Simulation summary

At the r²SCAN+rVV10 level, Be2TeSe in P-4m2 shows a ΔEf of -0.66 eV/atom. At the DFT (r2SCAN) level, Rb2LiTlF6 in Fm-3m shows an elastic shear modulus of 21 GPa and a Young modulus of 55 GPa. According to DFT (r2SCAN), hexagonal Mo4NiZr9 in P63/mmc has a compression modulus of 134 GPa. According to r²SCAN+rVV10, cubic Cl3RbSr in Pm-3m has a magnetic moment per atom of 0.00 μ_B/atom.